Calculated properties

Ru2Rh3Co3 in P3m1, #156, +3% biaxial strain parallel to (0001) by PET-OMat-S (machine-learned potential) -> energy difference ΔE with respect to the unstrained lattice 29.97 meV atom⁻¹, average in-plane stress (tensile positive) 11.61 GPa
ScAl3O6 in Cm, #8, +1% biaxial strain parallel to (100) by CHGNet 0.3.0+D3(BJ) (machine-learned potential) -> energy difference ΔE with respect to the unstrained lattice 1.738 meV atom⁻¹, average in-plane stress (tensile positive) 2.820 GPa
rhombohedral BiFeO3 in R3c, +0.5% uniaxial strain along [11-20] by MACE-MPA-0 (machine-learned potential) (remark: not the ground state) -> energy difference ΔE with respect to the unstrained lattice 0.132 meV atom⁻¹, σ_uniaxial (tensile > 0) 0.651 GPa
Ba2ZrPbO6 in P4/mmm, #123, +2% axial strain along [110] at fixed cross-section by DFT (PBEsol) -> energy difference ΔE with respect to the unstrained lattice 4.214 meV atom⁻¹, σ_uniaxial (tensile > 0) 4.697 GPa